r²SCAN gives an In atom (bonded to 5 O and 1 H; to 5 O without the defect; 1.97 Å from the defect) at interstitial H (charge -1; as H on metal; nearest metals In at 1.9 Å, In at 2.0 Å, Ga at 3.0 Å, In at 3.1 Å and In at 3.4 Å) in a-In-Ga-O (cation ratio In:Ga = 3:1) (remark: not checked against measurements; a learned potential made the glass; usually not the lowest form at this charge; includes a lasting rearrangement of the glass; without the cell's charged background, about 0.2 eV higher per unit of positive charge; with the core hole its sign may differ) an initial-state In 1s core-level shift (CLS) from the mean In binding energy in the defect-free film of 0.26 eV and a defect-induced initial-state shift in the In 1s binding energy of the same atom of 0.32 eV.
r²SCAN gives an In atom (with a share of the trapped electrons; neighbours O at 2.04, 2.10 and 2.25 Å; nearest metal Zn at 2.83 Å; 1.65 Å from the defect) at an O vacancy (charge 0; the missing O was bonded to 2 In and 2 Zn; nearest metals In at 1.6 Å, Zn at 1.8 Å, Zn at 2.1 Å, In at 2.3 Å and Ga at 3.7 Å) in amorphous indium gallium zinc oxide with an atomic ratio of In:Ga:Zn = 5:1:6 (remark: not checked against measurements; a learned potential made the glass; with the core hole its sign may differ) an initial-state In 1s core-level shift (CLS) from the mean In binding energy in the defect-free film of 0.27 eV and a defect-induced initial-state shift in the In 1s binding energy of the same atom of 0.19 eV.